Computed values

According to DFT (PBEsol), Be2CdZn3Te6 in P3m1 (+1.5% shear strain between [1-100] and [11-20]) has a strain energy per atom of 0.497 meV atom⁻¹ and a shearing stress (τ) of 0.395 GPa.
According to DFT (PBEsol), ZrPdCu4 in F-43m has a Poisson's ratio (Voigt–Reuss–Hill average) of 0.318, a longitudinal sound velocity vl (polycrystalline) of 5.356 km s⁻¹, a S-wave velocity of the polycrystalline material of 2.769 km s⁻¹ and a θD^el of 390.1 K.
According to r2SCAN meta-GGA, ZnTi5 in P-6m2 has a calculated density of 4.977 g/cm³, an average nearest-neighbor distance ⟨dNN⟩ of 2.832 Å, a unit-cell parameter a of 2.911 Å, a lattice parameter c of 13.85 Å and an average distance from the Zn site to its 12 nearest neighbors of 2.883 Å.
At the BEEF-vdW level, Hg3SeTe2 in I-4m2 (remark: without LO-TO splitting) shows a highest optical phonon frequency at Γ of 132 cm⁻¹.
According to DFT (PBEsol), Co2RhAl3 in P4/mmm has a formation energy per atom of -0.8 eV/atom.
At the HSE06 hybrid DFT level, ScGaAlN3 in Imm2 (under uniaxial strain of -1.5% in the [010] direction) shows a calculated bandgap of 3.0 eV.
According to r2SCAN meta-GGA, PtSe in R3m (+2% (0001) biaxial strain) has a lowest optical-branch frequency at the BZ center (negative for an imaginary mode) of 75.75 cm⁻¹.
According to MACE-MPA-0 (machine-learned potential), Sr2MgIn3 in Cm has an average volume per atom of 30 A^3/atom.